Computed values

PBEsol run on ScTiPd2 (space group P4/mmm), neutral Ti-on-Sc antisite, 32-atom cell finished: density of states within about 0.4 eV of the Fermi energy = 1.198 states/eV per atom
r2SCAN run on CuO (space group P4_2/mmc) finished: unit-cell parameter a = 2.895 Å, unit-cell parameter c = 5.124 Å
r2SCAN+D3(BJ) run on wurtzite-kesterite Ag2ZnSiS4, As dopant on a S site (site 2 of 4), 1 in 16 finished: net spin magnetisation per cell = 1 Bohr magnetons, maximum local spin moment = 0.270 Bohr magnetons
HSE06 run on Ti5TaC5 (space group P-1), neutral interstitial Ta, 33-atom cell finished: density of states within about 0.4 eV of the Fermi energy = 0.234 states/eV per atom
PBEsol run on beta-Pt2Si, Al dopant on a Pt site (11-fold site), 8.33% Al finished: density of states within about 0.4 eV of the Fermi energy = 0.216 states/eV per atom
r2SCAN+rVV10 run on V2Se (space group P4/nmm), Te substituting for Se, 1 in 8 finished: density of states within about 0.4 eV of the Fermi energy = 0.757 states/eV per atom
r2SCAN+rVV10 run on WMo3SSe7 (space group P3m1), neutral Se vacancy (site 2 of 7), 36-atom cell, from the pure elements finished: formation energy = 3.20 eV
MACE-MPA-0 (machine-learned potential) run on Hf3Nb3Sn2 (space group R-3) finished: compression modulus = 110 GPa